Simulation summary

Formula	Symmetry	System	Functional	Remark	Smallest-magnitude principal component of A(²⁷Al) [MHz]	Intermediate-magnitude principal value of the ²⁷Al hyperfine tensor [MHz]	²⁷Al principal hyperfine constant Aii (largest in magnitude) [MHz]
α-aluminium oxide	#167	Cl atom occupying an O lattice site complexed with a Ge atom occupying an Al lattice site, charge -1, spin 1/2, about C1 symmetry, nucleus: Al with 6 O at 1.87 to 2.06 Å, 2.82 Å from the atom with the most spin	hybrid DFT (HSE06)	the isotropic part lacks core polarization	40.0	40.1	57.2